- Al [Fm-3m], in compression along [100], other stresses relaxed: DFT (r2SCAN) strain energy (at 11.2% compressive strain) 63.8 meV/atom, strain energy (at 12% compressive strain) 72.2 meV/atom, strain energy (at 12.5% compressive strain) 77.2 meV/atom, strain energy (at 13% compressive strain) 82.1 meV/atom, strain energy (at 14% compressive strain) 91.0 meV/atom